Relaxed structures from a DFT study of these cases:
- Si on Hf's site with added H near the interface of amorphous HfO2 on amorphous InGaZnO4
- Si on Hf's site near the interface of amorphous HfO2 on amorphous InGaZnO4

They can include metastable forms and reference structures, such as a clean host or a free molecule. Learned potentials proposed many of the starting structures, and made any amorphous part.

A periodic cell (Ga20HHf39In20O160SiZn20, charge +1), relaxed in HSE06:
261
Lattice="11 0 0 0 11 0 0 0 26.3517" pbc="T T T"
O 7.828 0.998 0.053
O 6 8.384 0.105
In 1.668 9.292 0.235
O 4.314 5.696 0.414
O 5.115 0.075 0.47
Ga 0.846 4.297 0.721
O 3.385 8.257 0.656
In 9.466 2.129 0.865
O 10.351 5.565 0.856
Zn 5.173 2.002 1.005
O 0.164 7.94 1.118
O 7.63 9.749 1.513
Zn 6.943 7.491 1.593
O 7.157 5.419 1.669
In 4.788 9.553 1.804
In 1.852 1.023 1.912
In 9.674 9.515 1.863
O 0.708 10.28 1.857
Zn 7.223 0.567 2.049
O 0.775 2.847 2.02
O 1.81 5.366 1.972
O 3.613 2.138 2.222
Ga 8.975 5.5 2.216
In 3.594 6.596 2.168
O 8.755 7.435 2.311
O 6.574 2.42 2.35
Ga 0.629 6.763 2.475
O 9.213 3.664 2.631
O 9.2 0.899 2.662
O 5.304 7.741 2.765
O 3.172 10.431 2.833
Zn 2.906 3.767 2.915
Zn 6.138 4.218 2.869
O 1.954 7.825 3.135
O 5.829 10.842 3.401
O 4.465 4.91 3.466
O 10.435 5.922 3.628
Ga 1.6 9.617 3.587
Zn 4.199 0.914 3.722
Zn 8.102 2.45 3.795
In 0.077 3.85 3.794
O 10.26 9.31 3.933
O 1.199 0.603 4.108
O 7.619 6 4.509
In 9.075 7.606 4.509
In 10.172 0.394 4.599
O 1.968 4.031 4.611
In 5.749 7.183 4.719
Ga 6.816 10.382 4.856
O 6.769 3.264 5.042
O 3.647 6.862 5.008
O 7.237 8.645 4.989
O 10.226 2.655 5.225
O 8.166 0.66 5.256
O 3.723 1.698 5.416
In 3.614 4.855 5.545
O 2.019 9.454 5.46
Ga 7.238 4.827 5.866
In 1.986 0.653 6.119
Zn 5.434 2.148 6.051
Ga 2.972 8.06 6.174
O 5.975 0.107 6.345
O 5.617 5.623 6.307
O 9.906 7.545 6.442
O 10.941 10.81 6.534
O 4.713 8.534 6.737
Zn 0.344 8.866 6.74
Ga 10.639 3.102 6.96
Ga 7.748 0.99 7.096
O 8.32 4.934 7.357
O 0.049 4.823 7.458
O 1.78 7.513 7.453
Ga 4.86 10.188 7.499
O 3.27 4.551 7.588
Ga 9.726 6.155 7.588
O 0.985 1.972 7.673
O 6.463 2.255 7.722
Zn 5.567 7.029 7.679
O 9.188 2.219 7.783
O 3.133 10.803 7.759
Zn 1.727 5.67 8.038
O 8.482 10.666 8.15
In 10.392 0.497 8.506
O 7.198 7.337 8.658
In 7.79 3.523 8.89
O 0.592 9.698 8.932
O 5.795 10.429 9.034
Ga 4.229 4.618 9.222
O 4.512 6.567 9.233
Zn 1.958 2.449 9.26
O 10.126 6.789 9.318
In 7.579 9.22 9.275
Ga 2.374 10.135 9.325
Zn 5.584 1.426 9.422
O 3.902 2.761 9.654
O 6.077 4.553 9.889
O 3.656 9.03 10.024
Ga 10.889 8.376 10.055
O 2.535 5.468 10.153
O 7.241 2.012 10.307
O 2.181 0.641 10.386
O 10.067 1.015 10.541
In 6.316 6.63 10.479
Ga 3.169 7.259 10.517
O 8.917 4.094 10.587
O 9.274 9.119 10.654
O 0.892 3.139 10.753
Ga 9.547 5.793 10.836
O 1.433 8.063 11.031
O 6.505 8.774 11.136
Ga 4.965 9.844 11.155
O 5.238 0.648 11.287
In 8.25 0.589 11.409
Ga 1.568 4.646 11.521
Zn 0.66 0.52 11.578
In 3.601 1.777 11.577
Zn 7.033 3.365 11.732
O 0.095 5.787 11.746
O 8.084 6.578 11.652
O 4.552 6.725 11.882
In 10.133 3.062 12.151
O 3.292 3.736 12.402
In 8.59 8.541 12.607
O 0.281 9.968 12.634
Ga 4.386 5.148 12.793
O 4.213 9.429 12.792
O 8.232 2.137 12.876
O 6.09 4.44 13.038
Ga 1.024 8.338 12.961
O 7.975 10.501 13.123
O 0.348 1.682 13.201
O 1.052 4.166 13.335
O 3.013 1.088 13.441
O 9.394 4.654 13.372
O 1.927 6.775 13.43
Zn 5.356 8.085 13.441
Zn 7.717 5.583 13.519
O 10.284 7.64 13.528
Hf 10.975 5.755 14.002
O 7.2 7.542 13.958
Hf 2.002 2.632 14.173
Zn 10.914 10.97 14.185
Zn 3.316 10.303 14.279
O 4.182 5.547 14.6
Hf 7.761 1.062 14.672
O 1.856 8.9 14.813
H 7.345 7.716 14.918
O 6.066 2.292 15.097
Hf 2.865 7.131 15.26
O 4.678 8.116 15.284
O 9.415 0.348 15.39
Hf 5.433 4.158 15.392
O 7.316 4.979 15.457
O 3.563 2.966 15.705
O 1.429 5.657 15.672
O 0.947 0.163 15.81
O 0.942 2.689 15.812
O 8.928 2.814 15.791
O 6.52 10.891 15.814
O 9.869 5.486 15.852
O 3.999 10.614 16.091
Si 8.678 4.38 16.21
Hf 4.896 1.286 16.506
Hf 10.511 1.473 16.737
O 7.422 8.172 16.707
Hf 5.664 9.18 16.71
Hf 1.063 9.487 16.859
O 10.591 7.955 17.045
O 2.305 7.72 17.149
Hf 0.363 6.066 17.333
Hf 2.007 3.295 17.442
O 5.462 4.317 17.355
O 10.977 3.963 17.641
O 8.295 4.6 17.781
O 10.393 10.45 17.826
O 5.045 7.416 17.885
Hf 8.91 8.7 18.05
O 6.004 1.457 18.114
O 3.58 2.184 18.199
Hf 6.535 6.088 18.192
O 1.13 1.728 18.343
O 9.336 1.851 18.338
O 2.265 10.115 18.281
O 2.057 5.132 18.453
O 5.075 9.876 18.585
O 7.886 10.313 18.65
Hf 3.46 8.427 19.012
O 8.011 7.149 19.087
Hf 5.256 3.161 19.225
O 10.514 5.948 19.237
Hf 9.774 3.691 19.253
Hf 9.567 0.315 19.634
Hf 2.579 0.712 19.605
O 5.726 5.28 19.731
O 1.599 7.724 19.722
Hf 6.275 0.13 19.809
O 9.895 8.733 19.947
O 6.849 2.56 20.245
Hf 1.313 5.708 20.314
O 4.567 1.235 20.356
O 8.54 4.755 20.413
O 0.454 0.068 20.524
O 0.425 3.911 20.613
O 2.981 9.877 20.584
O 4.183 7.526 20.666
O 9.672 2.139 20.758
O 4.098 3.765 20.776
Hf 9.186 6.662 20.793
O 8.053 0.11 20.98
Hf 0.679 9.045 21.036
O 2.241 1.877 21.284
O 5.947 9.816 21.47
Hf 4.571 5.665 21.618
O 0.068 6.893 21.697
Hf 0.365 2.156 21.835
Hf 7.566 3.587 21.816
O 2.451 5.833 21.949
O 7.887 7.726 21.868
Hf 4.117 9.156 22.249
Hf 4.088 2.267 22.303
O 6.413 5.172 22.277
Hf 7.856 9.687 22.416
O 10.036 9.475 22.544
O 2.003 8.603 22.562
O 4.003 0.167 22.822
O 8.824 5.396 22.805
O 6.117 2.418 22.89
O 5.014 7.328 23.093
O 4.069 4.226 23.203
O 8.671 2.783 23.321
O 0.572 0.742 23.425
Hf 1.475 6.875 23.413
O 0.357 3.317 23.491
Hf 7.196 6.637 23.545
O 8.462 10.996 24.026
O 7.195 8.67 24.114
O 3.199 2.043 24.265
Hf 9.647 4.34 24.36
Hf 10.363 10.354 24.362
O 3.892 9.218 24.486
O 6.072 0.244 24.567
Hf 7.229 1.947 24.589
O 0.034 5.962 24.551
O 2.904 6.297 24.671
Hf 4.073 0.186 24.856
O 5.844 5.794 24.887
O 0.573 8.574 24.885
Hf 1.154 2.003 24.978
Hf 3.946 4.319 25.167
O 8.478 6.277 25.197
Hf 4.532 7.385 25.305
O 8.198 3.54 25.65
O 5.507 3.034 25.728
Hf 10.126 7.219 25.847
Hf 7.253 9.965 25.771
O 10.735 0.748 25.887
O 10.717 3.277 25.938
O 9.264 9.174 25.885
O 2.215 3.64 25.99
O 2.326 0.342 26.111
Zn 6.815 4.781 26.236

A periodic cell (Ga20Hf40In20O160Zn20), relaxed in r2SCAN:
260
Lattice="11 0 0 0 11 0 0 0 26.3517" pbc="T T T"
O 8.07 1.112 0.034
O 6.222 8.441 0.141
In 1.787 9.335 0.347
O 5.269 0.12 0.501
O 4.453 5.779 0.517
Ga 0.91 4.367 0.703
O 10.351 5.577 0.733
O 3.54 8.342 0.781
Zn 5.304 2.093 1.032
In 9.708 2.118 1.015
O 0.266 7.949 1.11
O 7.742 9.886 1.512
O 7.251 5.478 1.641
Zn 7.029 7.527 1.688
O 1.869 5.438 1.936
In 9.759 9.56 1.929
In 4.915 9.673 1.939
O 0.785 10.324 1.897
In 1.937 1.074 2.013
O 0.779 2.862 1.96
Zn 7.361 0.682 2.106
O 3.711 2.195 2.202
Ga 9.064 5.548 2.182
O 6.71 2.491 2.347
O 8.852 7.513 2.305
In 3.696 6.65 2.361
Ga 0.725 6.829 2.521
O 9.28 3.7 2.618
O 9.326 0.868 2.722
O 5.428 7.834 2.837
Zn 3.014 3.824 2.881
O 3.236 10.509 2.911
Zn 6.288 4.28 2.955
O 2.031 7.908 3.151
O 5.907 10.958 3.423
O 4.558 4.935 3.451
O 10.488 5.967 3.594
Ga 1.617 9.683 3.662
Zn 4.28 1.024 3.776
In 0.127 3.876 3.804
Zn 8.22 2.541 3.944
O 10.416 9.318 3.978
O 1.216 0.717 4.124
O 2.019 4.093 4.524
O 7.642 6.068 4.501
In 9.151 7.634 4.547
In 10.194 0.413 4.682
O 3.676 6.894 4.944
In 5.806 7.317 4.853
Ga 6.855 10.459 4.9
O 6.767 3.367 5.016
O 7.348 8.742 4.994
O 10.125 2.742 5.205
O 8.169 0.756 5.296
O 3.732 1.864 5.403
In 3.681 4.85 5.535
O 2.09 9.548 5.481
Ga 7.254 4.911 5.885
In 2.009 0.769 6.133
Zn 5.433 2.254 6.08
Ga 2.978 8.081 6.14
O 5.949 0.124 6.371
O 5.633 5.7 6.357
O 9.908 7.626 6.502
O 10.961 10.863 6.576
O 4.731 8.544 6.75
Zn 0.355 8.93 6.837
Ga 10.55 3.21 6.953
Ga 7.704 1.004 7.157
O 8.377 4.964 7.329
O 1.783 7.592 7.428
O 3.174 4.628 7.536
O 0.037 4.9 7.482
Ga 4.825 10.219 7.53
O 0.93 2.087 7.616
Ga 9.717 6.227 7.634
O 6.413 2.264 7.736
O 9.159 2.262 7.807
Zn 5.526 7.043 7.797
O 3.117 10.9 7.758
Zn 1.676 5.78 8.123
O 8.447 10.702 8.221
In 10.373 0.577 8.557
O 7.143 7.366 8.767
In 7.755 3.562 8.865
O 0.482 9.703 8.917
Ga 4.278 4.644 9.028
Zn 1.923 2.608 9.129
O 5.681 10.494 9.127
O 4.38 6.573 9.32
Ga 2.261 10.224 9.268
O 6.087 4.669 9.445
O 10.105 6.841 9.394
In 7.478 9.27 9.382
Zn 5.441 1.567 9.457
O 3.818 2.89 9.573
O 3.485 9.089 9.998
O 2.14 5.722 10.099
Ga 10.74 8.498 10.128
O 1.938 0.71 10.285
O 7.153 2.079 10.323
Ga 2.997 7.346 10.536
O 10.05 1.176 10.63
O 8.862 4.126 10.593
In 6.189 6.569 10.568
O 9.146 9.232 10.744
Ga 9.462 5.847 10.835
O 1.145 3.15 10.883
Ga 4.817 10.03 11.033
O 4.883 0.873 11.245
O 1.222 8.093 11.151
O 6.296 8.816 11.215
In 8.172 0.651 11.429
In 3.219 2.036 11.536
Ga 1.604 4.823 11.627
Zn 0.634 0.455 11.722
O 8.063 6.68 11.657
In 10.239 3.075 11.845
Zn 6.83 3.324 11.802
O 10.803 5.308 11.963
O 4.222 6.949 11.983
O 3.217 4.037 12.24
O 6.031 4.992 12.193
In 8.431 8.497 12.712
O 4.114 9.685 12.726
O 0.037 9.941 12.669
Ga 4.33 5.317 12.827
Ga 0.797 8.29 13.004
O 7.508 2.041 13.058
O 8.029 10.497 13.144
O 2.288 1.111 13.181
Zn 5.272 8.281 13.207
O 1.686 6.557 13.328
O 10.512 1.663 13.366
Zn 7.298 5.902 13.477
O 10.155 7.521 13.592
O 0.801 3.919 13.732
O 8.931 4.838 13.879
Zn 3.035 10.447 14.016
Zn 10.083 10.764 14.048
O 6.938 7.751 14.098
Hf 10.834 5.635 14.182
Hf 1.236 2.184 14.536
O 3.869 5.357 14.624
Hf 7.326 0.821 14.674
O 1.711 8.845 14.654
O 6.378 4.587 14.789
Hf 2.716 7.045 15.054
O 4.474 7.988 15.072
O 5.572 1.92 15.423
O 0.525 0.34 15.471
O 6.089 10.422 15.538
O 2.911 2.858 15.576
Hf 4.731 3.774 15.618
Hf 8.092 4.12 15.627
O 8.89 10.806 15.59
O 8.396 2.212 15.79
O 1.166 5.951 15.821
O 3.078 10.819 15.915
O 9.819 5.114 16.052
Hf 5.962 8.523 16.247
O 0.48 2.694 16.472
Hf 1.34 9.825 16.643
Hf 9.996 1.216 16.658
Hf 4.777 0.495 16.795
O 2.465 7.85 17.049
O 7.697 7.865 16.998
O 10.765 8.275 17.093
O 7.27 4.646 17.346
O 10.2 5.212 17.439
O 4.387 3.959 17.529
Hf 2.231 3.132 17.56
Hf 0.755 6.637 17.68
O 5.231 7.224 17.777
O 4.99 9.693 17.766
O 10.61 10.682 17.849
O 6.061 1.338 18.175
O 3.529 1.645 18.165
Hf 9.087 8.842 18.153
O 9.558 2.072 18.421
Hf 6.872 6.227 18.392
O 2.283 10.169 18.365
O 1.883 4.911 18.464
O 8.111 10.516 18.694
Hf 3.597 8.356 18.777
O 1.22 2.209 19.05
Hf 5.357 3.096 19.203
Hf 10.542 3.733 19.311
O 8.38 7.213 19.325
O 10.871 5.962 19.457
O 1.586 7.792 19.49
Hf 9.943 0.459 19.725
O 5.964 5.102 19.741
Hf 2.762 0.648 19.797
Hf 6.695 0.422 19.958
O 10.074 9.114 19.951
O 3.771 6.699 20.062
O 7.063 2.473 20.215
O 8.878 4.573 20.16
O 4.779 1.242 20.422
Hf 1.808 5.878 20.43
O 3.607 9.709 20.414
O 0.794 0.071 20.651
O 10.038 2.268 20.819
O 4.191 3.679 20.754
O 0.797 4.114 20.917
Hf 9.488 6.415 20.921
O 8.437 0.263 21.099
Hf 0.748 9.053 21.095
O 6.287 9.887 21.383
O 2.527 1.803 21.525
Hf 4.785 5.545 21.561
Hf 7.943 3.526 21.731
O 0.357 7.012 21.745
O 8.302 7.716 21.949
Hf 0.685 2.299 21.978
O 6.722 5.12 22.218
O 2.691 5.834 22.204
Hf 4.423 9.27 22.279
Hf 4.357 2.278 22.389
Hf 8.136 9.686 22.406
O 5.296 7.367 22.52
O 2.321 8.692 22.451
O 9.16 5.255 22.617
O 10.312 9.506 22.595
O 6.443 2.415 22.824
O 4.296 0.181 22.875
O 4.363 4.216 23.225
O 9.04 2.733 23.28
O 0.765 0.808 23.512
Hf 7.291 6.698 23.457
Hf 1.724 7.023 23.499
O 0.682 3.407 23.619
O 8.653 0.02 24.021
O 7.221 8.766 24.027
O 3.423 2.048 24.341
Hf 9.856 4.397 24.362
Hf 10.562 10.419 24.436
Hf 7.547 1.974 24.535
O 0.25 6.038 24.541
O 4.156 9.192 24.498
O 6.249 0.37 24.631
O 3.127 6.397 24.734
O 5.924 5.98 24.853
O 0.784 8.653 24.901
Hf 4.257 0.195 24.951
O 8.666 6.375 24.961
Hf 1.357 2.019 25.081
Hf 4.066 4.419 25.201
O 8.226 3.733 25.411
Hf 4.675 7.463 25.582
O 5.595 3.207 25.816
Hf 10.259 7.275 25.802
O 9.384 9.202 25.843
Hf 7.404 10.044 25.785
O 10.796 3.27 25.928
O 10.943 0.736 25.972
O 2.337 3.725 26.015
O 2.508 0.344 26.149
Zn 6.849 4.813 26.236
